First-principles data

Formula & Case & Method & Remark & Result \\
\hline
GaN(0001), with NH2 on three in four of the top Ga atoms and NH3 on the rest, after replacing 5.7 NH2 per nm² by Br & reaction NH2(surface) + HBr(g) → Br(surface) + NH3(g), 1.05 nm² cell & RPBE//r2SCAN+rVV10 & not checked against measurements; a rebuilt layer, which a real surface needn't reach; the polar slab has an unscreened field & mean energy of reaction for building up this coverage from zero -0.91 eV; mean ΔE$_{rxn}$ from 2.9 nm⁻² up to this coverage -0.61 eV \\
Ge(111), with one H on each top Ge atom, after replacing 2.4 H per nm² by Cl & reaction H(surface) + 1/2 Cl2(g) → Cl(surface) + 1/2 H2(g), 1.25 nm² cell & HSE06//r2SCAN+rVV10 & r2SCAN+rVV10 missed its lab check on metals & mean energy of reaction for building up this coverage from zero -1.51 eV \\
initially bare 4H-SiC(11-20), after adsorbing 7.5 HCl per nm² & reaction HCl(g) → HCl(surface, split or whole), 1.07 nm² cell & rev-vdW-DF2//r2SCAN+rVV10 & r2SCAN+rVV10 missed its lab check on metals & mean energy of reaction for building up this coverage from zero -3.26 eV; mean ΔE$_{rxn}$ from 3.7 nm⁻² up to this coverage -3.14 eV \\
surface obtained from bare rutile SnO$_{2}$(110) by removing 2.3 O per nm² and incorporating 2 F for every O lost & reaction O(surface) + F2(g) → 2 F(surface) + 1/2 O2(g), in-plane supercell area: 1.29 nm2 & r2SCAN+rVV10 & not checked against measurements; sensitive to the slab's thickness & mean energy of reaction for building up this coverage from zero -5.29 eV \\
rearranged form of amorphous SiO2 with free OH, after adsorbing 2.8 HF per nm² & reaction HF(g) → HF(surface, split or whole), 1.45 nm² cell & r2SCAN+rVV10 & not checked against measurements; a rebuilt layer, which a real surface needn't reach; its edge-sharing tetrahedra may be unusually reactive; one patch of a glass that a learned potential made & mean ΔE$_{rxn}$ from 1.4 nm⁻² up to this coverage -1.19 eV \\
clean Rh(100) surface after uptake of 3.5 Br atoms/nm² & reaction Br(g) → Br(surface), in-plane supercell area: 1.15 nm2 & RPBE//r2SCAN+rVV10 & r2SCAN+rVV10 missed its lab check & mean energy of reaction for building up this coverage from zero -2.94 eV \\
β-phase Si$_{3}$N$_{4}$(10$\bar{1}$0) with 4.5 nm⁻² NH$_{2}$ and 4.5 nm⁻² NH, with 4.5 nm⁻² NH$_{2}$ exchanged for F & reaction NH2(surface) + 1/2 F2(g) → F(surface) + 1/2 N2(g) + H2(g), in-plane supercell area: 1.32 nm2 & HSE06//r2SCAN+rVV10 & not checked against measurements & mean energy of reaction for building up this coverage from zero -2.82 eV \\
tetragonal SrTiO$_{3}$(001) with a TiO$_{2}$ top layer, originally bare, after O-to-F substitution of 7.4 O per nm² at 2 F per replaced O & reaction O(surface) + 2 HF(g) → 2 F(surface) + H2O(g), in-plane supercell area: 1.21 nm2 & RPBE//r2SCAN+rVV10 & not checked against measurements; a rebuilt layer, which a real surface needn't reach; the slab may be too thin & mean energy of reaction for building up this coverage from zero -1.90 eV; mean ΔE$_{rxn}$ from 5.0 nm⁻² up to this coverage -1.69 eV \\
previously adsorbate-free (110) face of rutile-structure GeO$_{2}$ loaded with 3.7 HF per square nanometer & reaction HF(g) → HF(surface, split or whole), in-plane supercell area: 1.07 nm2 & HSE06//r2SCAN+rVV10 & not checked against measurements; sensitive to the slab's thickness & mean energy of reaction for building up this coverage from zero -1.46 eV; mean ΔE$_{rxn}$ from 2.8 nm⁻² up to this coverage -1.09 eV \\
clean Au(111) surface after uptake of 6.9 Cl atoms/nm² & reaction Cl(g) → Cl(surface), in-plane supercell area: 0.87 nm2 & r2SCAN+rVV10 & this method missed its lab check; a rebuilt layer, which a real surface needn't reach & mean energy of reaction for building up this coverage from zero -2.51 eV \\
clean Ru(10$\bar{1}$0) surface after uptake of 6.5 F atoms/nm² & reaction F(g) → F(surface), in-plane supercell area: 0.92 nm2 & r2SCAN+rVV10 & this method missed its lab check; its electronic state is in doubt; r2SCAN+rVV10's magnetism here may be an artefact & mean energy of reaction for building up this coverage from zero -4.33 eV \\
previously adsorbate-free (001) face of monoclinic-phase WO$_{3}$ in which 5.5 oxygen atoms per nm² have been exchanged for sulfur & reaction O(surface) + 1/2 S2(g) → S(surface) + 1/2 O2(g), in-plane supercell area: 1.08 nm2 & r2SCAN+rVV10 & not checked against measurements & mean energy of reaction for building up this coverage from zero 1.95 eV \\
O adsorbed on clean ZrN(100), coverage 9.5 nm⁻² & reaction H2O(g) → O(surface) + H2(g), in-plane supercell area: 0.84 nm2 & RPBE//r2SCAN+rVV10 & not checked against measurements; a rebuilt layer, which a real surface needn't reach; the slab may be too thin & mean energy of reaction for building up this coverage from zero -1.23 eV \\
reconstructed hydroxylated (0001) surface of hexagonal La$_{2}$O$_{3}$ with 7.5 of its OH groups per nm² replaced by bromine & reaction OH(surface) + HBr(g) → Br(surface) + H2O(g), in-plane supercell area: 1.20 nm2 & rev-vdW-DF2//r2SCAN+rVV10 & not checked against measurements; a rebuilt layer, which a real surface needn't reach & mean ΔE$_{rxn}$ from 5.0 nm⁻² up to this coverage -0.50 eV \\
F adsorbed on clean GaAs(110), coverage 8.9 nm⁻² & reaction 1/2 F2(g) → F(surface), in-plane supercell area: 1.35 nm2 & rev-vdW-DF2//r2SCAN+rVV10 & r2SCAN+rVV10 missed its lab check on metals; a rebuilt layer, which a real surface needn't reach & mean energy of reaction for building up this coverage from zero -3.32 eV; mean ΔE$_{rxn}$ from 5.9 nm⁻² up to this coverage -3.14 eV \\
clean Ag(111) surface after uptake of 3.5 O atoms/nm² & reaction 1/2 O2(g) → O(surface), in-plane supercell area: 0.86 nm2 & RPBE//r2SCAN+rVV10 & r2SCAN+rVV10 missed its lab check & mean energy of reaction for building up this coverage from zero -0.03 eV; mean ΔE$_{rxn}$ from 1.2 nm⁻² up to this coverage -0.06 eV \\
S adsorbed on clean Si(100)-p(2×2) with tilted dimers, 6.8 atoms/nm² & reaction H2S(g) → S(surface) + H2(g), in-plane supercell area: 1.18 nm2 & RPBE//r2SCAN+rVV10 & r2SCAN+rVV10 missed its lab check on metals; a rebuilt layer, which a real surface needn't reach & mean energy of reaction for building up this coverage from zero -1.23 eV \\
S adsorbed on clean TiN(100), coverage 2.8 nm⁻² & reaction 1/2 S2(g) → S(surface), in-plane supercell area: 0.71 nm2 & RPBE//r2SCAN+rVV10 & not checked against measurements; a rebuilt layer, which a real surface needn't reach & mean energy of reaction for building up this coverage from zero -1.11 eV; mean ΔE$_{rxn}$ from 1.4 nm⁻² up to this coverage -0.90 eV \\
oxygen-modified NiSi(010) (initially bare, 7.1 adsorbed O/nm², Pnma indexing with b as the smallest lattice constant) & reaction 1/2 O2(g) → O(surface), in-plane supercell area: 1.13 nm2 & rev-vdW-DF2//r2SCAN+rVV10 & not checked against measurements; a rebuilt layer, which a real surface needn't reach; the starting surface has a lower form & mean energy of reaction for building up this coverage from zero -3.76 eV; mean ΔE$_{rxn}$ from 3.5 nm⁻² up to this coverage -3.79 eV \\
initially bare CoSi2(111), ending in a Si-Co-Si trilayer, after adsorbing 12.8 O per nm² & reaction H2O(g) → O(surface) + H2(g), 1.10 nm² cell & r2SCAN+rVV10 & not checked against measurements; a rebuilt layer, which a real surface needn't reach & mean energy of reaction for building up this coverage from zero -1.65 eV \\
(010) surface of α-MoO$_{3}$ with 3.1 HCl per nm² adsorbed on the clean surface & reaction HCl(g) → HCl(surface, split or whole), in-plane supercell area: 1.29 nm2 & RPBE//r2SCAN+rVV10 & not checked against measurements; a rebuilt layer, which a real surface needn't reach; the slab may be too thin & mean energy of reaction for building up this coverage from zero 0.02 eV; mean ΔE$_{rxn}$ from 1.5 nm⁻² up to this coverage -0.09 eV \\
initially bare Ir(111), after adsorbing 11.8 O per nm² & reaction 1/2 O2(g) → O(surface), 0.76 nm² cell & RPBE//r2SCAN+rVV10 & r2SCAN+rVV10 missed its lab check; a rebuilt layer, which a real surface needn't reach & mean energy of reaction for building up this coverage from zero -0.95 eV; mean ΔE$_{rxn}$ from 7.9 nm⁻² up to this coverage -0.44 eV \\
clean Cu(100) surface after uptake of 15.8 S atoms/nm² & reaction 1/2 S2(g) → S(surface), in-plane supercell area: 1.01 nm2 & r2SCAN+rVV10 & this method missed its lab check; a rebuilt layer, which a real surface needn't reach & mean energy of reaction for building up this coverage from zero -1.72 eV; mean ΔE$_{rxn}$ from 11.8 nm⁻² up to this coverage -1.39 eV \\
initially bare Mo(100), after adsorbing 1.3 Br per nm² & reaction 1/2 Br2(g) → Br(surface), 0.79 nm² cell & RPBE//r2SCAN+rVV10 & r2SCAN+rVV10 missed its lab check; a rebuilt layer, which a real surface needn't reach; r2SCAN+rVV10's magnetism here may be an artefact & mean energy of reaction for building up this coverage from zero -2.52 eV \\
F-terminated bixbyite Y$_{2}$O$_{3}$(111) (fluorinated, 3.1 bridging F nm⁻²) with an additional 2.1 HF nm⁻² adsorbed & reaction HF(g) → HF(surface, split or whole), in-plane supercell area: 1.94 nm2 & HSE06//r2SCAN+rVV10 & not checked against measurements & mean energy of reaction for building up this coverage from zero -2.14 eV; mean ΔE$_{rxn}$ from 1.0 nm⁻² up to this coverage -2.08 eV \\
rearranged bare-surface C54-TiSi$_{2}$(001) with 3.8 I atoms per nm² adsorbed & reaction I(g) → I(surface), in-plane supercell area: 1.57 nm2 & r2SCAN+rVV10 & not checked against measurements; a rebuilt layer, which a real surface needn't reach; r2SCAN+rVV10's magnetism here may be an artefact & mean energy of reaction for building up this coverage from zero -3.09 eV \\
restructured bare (001) surface of monoclinic ZrO$_{2}$ following exchange of 0.9 oxygen atoms per nm² for 2 Br apiece & reaction O(surface) + Br2(g) → 2 Br(surface) + 1/2 O2(g), in-plane supercell area: 1.07 nm2 & rev-vdW-DF2//r2SCAN+rVV10 & not checked against measurements & mean energy of reaction for building up this coverage from zero -1.21 eV \\
rearranged, fluorinated (10$\bar{1}$0) surface of wurtzite ZnO with fluorine on it, after exchange of 0.7 oxygen atoms per square nanometer for 2 F each & reaction O(surface) + 2 HF(g) → 2 F(surface) + H2O(g), in-plane supercell area: 1.34 nm2 & RPBE//r2SCAN+rVV10 & not checked against measurements & mean energy of reaction for building up this coverage from zero -0.41 eV \\
initially bare NbN(100) after substitution of 5.2 N/nm² by O & reaction N(surface) + H2O(g) + 1/2 H2(g) → O(surface) + NH3(g), in-plane supercell area: 0.78 nm2 & RPBE//r2SCAN+rVV10 & not checked against measurements; the slab may be too thin & mean energy of reaction for building up this coverage from zero -0.52 eV; mean ΔE$_{rxn}$ from 2.6 nm⁻² up to this coverage -0.62 eV \\
initially bare W(100), after adsorbing 15.0 F per nm² & reaction 1/2 F2(g) → F(surface), 0.80 nm² cell & r2SCAN+rVV10 & this method missed its lab check; r2SCAN+rVV10's magnetism here may be an artefact & mean energy of reaction for building up this coverage from zero -4.49 eV; mean ΔE$_{rxn}$ from 10.0 nm⁻² up to this coverage -3.95 eV \\
initially bare InP(110), after adsorbing 2.7 I per nm² & reaction 1/2 I2(g) → I(surface), 1.47 nm² cell & r2SCAN+rVV10 & this method missed its lab check on metals; a rebuilt layer, which a real surface needn't reach & mean energy of reaction for building up this coverage from zero -1.45 eV; mean ΔE$_{rxn}$ from 1.4 nm⁻² up to this coverage -1.70 eV \\
initially pristine α-Al$_{2}$O$_{3}$(1$\bar{1}$02) after substitution of 2 Cl for each of 6.6 O atoms per nm² & reaction O(surface) + 2 HCl(g) → 2 Cl(surface) + H2O(g), in-plane supercell area: 1.22 nm2 & HSE06//r2SCAN+rVV10 & not checked against measurements; a rebuilt layer, which a real surface needn't reach & mean energy of reaction for building up this coverage from zero -0.44 eV; mean ΔE$_{rxn}$ from 4.1 nm⁻² up to this coverage 0.44 eV \\